{"compound": "Hf2GaSb3", "space_group": "P-4m2", "system": "at 1.5 GPa", "method": "HSE06", "remark": "without LO-TO splitting", "highest phonon wavenumber at q = 0 (without LO–TO splitting) [1/cm]": 205}
{"compound": "Al3BN2As2", "space_group": "P3m1", "system": "on the lattice of Al3BN2P2", "method": "HSE06", "lowest Γ-point phonon frequency excluding acoustic modes (imaginary reported as negative) [1/cm]": 54.74}